Calculations on DyIn3O6 in No. 24 with the study of doping limits (r²SCAN, against HSE06's band edges) yield a VBM-referenced Fermi energy at the hole-doping limit of 1.06 eV.